Calculated properties

gas-phase ion-pair formation e⁻ + CuCl(PMe3) → CuCl⁻ + PMe3⁺ + e⁻ | r²SCAN-D4//ωB97X-D3(BJ) (remark: not checked against measurements) | thermochemical threshold at 0 K: 8.56 eV
gas-phase ion-pair formation e⁻ + GeMe2Cl → GeMe2⁺ + Cl⁻ + e⁻ | CCSD(T)//ωB97X-D3(BJ) (remark: not checked against measurements) | thermochemical threshold at 0 K: 7.52 eV